Simulation summary

A Zn atom (neighbours O at 1.86, 1.92, 2.08 and 2.09 Å; nearest metal Zn at 2.89 Å; 2.42 Å from the defect) at interstitial H (charge +1; as a hydroxyl; nearest metals Zn at 2.4 Å, Zn at 2.4 Å, Zn at 2.4 Å, Ga at 2.4 Å and In at 2.7 Å) in low-density amorphous InGaZnO4 (5.53 g/cm³) was studied in r²SCAN ΔSCF (remark: not checked against measurements; a learned potential made the glass; without the cell's charged background, about 0.2 eV higher per unit of positive charge), where its Zn 2p core-level shift (CLS) from the mean Zn binding energy in the pristine film equals 0.28 eV.